Computed values

According to r2SCAN, Sc4Mn7Al (space group #164) (uniaxially strained by -3% along [11-20], zero transverse strain) has an average nearest-neighbor distance of 2.505 angstrom, a shortest center-to-vertex distance in the Mn coordination polyhedron of 2.292 angstrom and a longest Mn–neighbour distance in the first coordination sphere of 3.020 angstrom.

According to PBE+D3(BJ), Al2B2N2AsP (space group P-6m2) (+1.2% shear strain between [11-20] and [0001]) has an average nearest-neighbor distance of 1.851 angstrom, a shortest center-to-vertex distance in the As coordination polyhedron of 1.851 angstrom and a longest As–neighbour distance in the first coordination sphere of 1.851 angstrom.

According to r2SCAN, In5ScN6 (space group P31m) (on the lattice of In5AlN6) has an average nearest-neighbor distance of 2.100 angstrom and a mean distance between the scandium site and the 4 closest atoms of 2.070 angstrom.

At the PBEsol level, a sheet of BaSnO2 shows an average nearest-neighbor distance of 2.232 angstrom, a height difference Δz between the highest and lowest atoms of 2.470 angstrom and an a of 4.387 angstrom.

According to PBE+D3(BJ), ZnGeN2 (space group P-6m2) (on the lattice of ZnSiN2) has an average nearest-neighbor distance of 1.814 angstrom and a mean distance between the germanium site and the 3 closest atoms of 1.814 angstrom.

At the PBEsol level, IrMn (space group #12) (ε_biax = +1.5% in the (001) plane, all other strains zero) shows an average nearest-neighbor distance of 2.617 angstrom, a shortest center-to-vertex distance in the Ir coordination polyhedron of 2.617 angstrom and a longest Ir–neighbour distance in the first coordination sphere of 2.723 angstrom.

At the PBEsol level, GeSi2N4 (space group #6) (uniaxially strained by +1.6% along [100], zero transverse strain) shows an average nearest-neighbor distance of 1.763 angstrom, a shortest center-to-vertex distance in the N coordination polyhedron of 1.728 angstrom and a longest N–neighbour distance in the first coordination sphere of 1.849 angstrom.

According to PBEsol, defect chalcopyrite CdAl2S4 (ε_biax = +2% in the (110) plane, all other strains zero) has an average nearest-neighbor distance of 2.312 angstrom, a shortest center-to-vertex distance in the Al coordination polyhedron of 2.274 angstrom and a longest Al–neighbour distance in the first coordination sphere of 2.284 angstrom.